Sr2AuAs2 (space group C2/m, no. 12) by r2SCAN+rVV10 → L* (CIELAB colour) 69, CIE 1976 a* coordinate 0.00, yellowness (b*) -3, chroma in the CIE L*a*b* colour space 3
HfZr12Bi3 (space group Pmmm, no. 47) by r²SCAN → L* (CIELAB colour) 81, CIE 1976 a* coordinate -2, yellowness (b*) 7, chroma in the CIE L*a*b* colour space 7
Sr2CuAuAs2 (space group P-6m2, no. 187) by r²SCAN → L* (CIELAB colour) 74, CIE 1976 a* coordinate -4, yellowness (b*) 0.00, chroma in the CIE L*a*b* colour space 4
anti-Th3P4-type Yb4As3 by r²SCAN → L* (CIELAB colour) 60, CIE 1976 a* coordinate 6, yellowness (b*) -15, chroma in the CIE L*a*b* colour space 17
Y2Ru3Si5 (space group Ibam, no. 72) by r²SCAN → L* (CIELAB colour) 72, CIE 1976 a* coordinate 0.00, yellowness (b*) 1, chroma in the CIE L*a*b* colour space 1
ZnNiTe (space group R3m, no. 160) by r2SCAN+rVV10 → L* (CIELAB colour) 72, CIE 1976 a* coordinate -1, yellowness (b*) 17, chroma in the CIE L*a*b* colour space 17
MgPdIn (space group I4mm) by r²SCAN → L* (CIELAB colour) 79, CIE 1976 a* coordinate 3, yellowness (b*) -1, chroma in the CIE L*a*b* colour space 3
MgNi6As3P (space group P-6m2, no. 187) by r²SCAN → L* (CIELAB colour) 73, CIE 1976 a* coordinate 3, yellowness (b*) 4, chroma in the CIE L*a*b* colour space 5
ScFeSi (space group I4/mmm) by r²SCAN → L* (CIELAB colour) 74, CIE 1976 a* coordinate 1, yellowness (b*) 5, chroma in the CIE L*a*b* colour space 5
Sr3Pt8Au (space group R3m, no. 160) by r²SCAN → L* (CIELAB colour) 80, CIE 1976 a* coordinate 1, yellowness (b*) 5, chroma in the CIE L*a*b* colour space 5
YbThGe2O7 (space group C2, no. 5) by r²SCAN → L* (CIELAB colour) 32, CIE 1976 a* coordinate 6, yellowness (b*) -2, chroma in the CIE L*a*b* colour space 7
Ca2PdGe (space group Amm2, no. 38) by r²SCAN → L* (CIELAB colour) 76, CIE 1976 a* coordinate 3, yellowness (b*) 8, chroma in the CIE L*a*b* colour space 9
La2RuRh4B4 (space group Fmmm, no. 69) by r²SCAN → L* (CIELAB colour) 78, CIE 1976 a* coordinate 0.00, yellowness (b*) 7, chroma in the CIE L*a*b* colour space 7
ZrZnGe2 (space group P4/nmm, no. 129) by r²SCAN → L* (CIELAB colour) 78, CIE 1976 a* coordinate 2, yellowness (b*) 3, chroma in the CIE L*a*b* colour space 3
ScPd3Ga2 (space group P-3m1) by r²SCAN → L* (CIELAB colour) 72, CIE 1976 a* coordinate 1, yellowness (b*) 7, chroma in the CIE L*a*b* colour space 7
Sr2Rh3Ga5 (space group Ibam, no. 72) by r²SCAN → L* (CIELAB colour) 79, CIE 1976 a* coordinate 0.00, yellowness (b*) 6, chroma in the CIE L*a*b* colour space 6
Sr2Cu3AuAl4 (space group P-4m2) by r²SCAN → L* (CIELAB colour) 86, CIE 1976 a* coordinate 2, yellowness (b*) 5, chroma in the CIE L*a*b* colour space 5
Cu2P (space group Fm-3m, no. 225) by r²SCAN → L* (CIELAB colour) 69, CIE 1976 a* coordinate 52, yellowness (b*) 36, chroma in the CIE L*a*b* colour space 63
Pd3Au3Ga2 (space group P-62m, no. 189) by r²SCAN → L* (CIELAB colour) 75, CIE 1976 a* coordinate 7, yellowness (b*) -2, chroma in the CIE L*a*b* colour space 7
Zr5Mn (space group Cmmm) by r²SCAN → L* (CIELAB colour) 81, CIE 1976 a* coordinate 0.00, yellowness (b*) -1, chroma in the CIE L*a*b* colour space 1
Ca6ZnIn5 (space group Cmmm, no. 65) by r²SCAN → L* (CIELAB colour) 80, CIE 1976 a* coordinate 7, yellowness (b*) 0.00, chroma in the CIE L*a*b* colour space 7
Ta4Nb3W2 (space group C2/m) by r²SCAN → L* (CIELAB colour) 77, CIE 1976 a* coordinate 0.00, yellowness (b*) 1, chroma in the CIE L*a*b* colour space 1
VFeCoGe (space group F-43m, no. 216) by r²SCAN → L* (CIELAB colour) 84, CIE 1976 a* coordinate -2, yellowness (b*) 2, chroma in the CIE L*a*b* colour space 3
LuCuSn (space group P6_3mc, no. 186) by r²SCAN → L* (CIELAB colour) 81, CIE 1976 a* coordinate -2, yellowness (b*) 8, chroma in the CIE L*a*b* colour space 8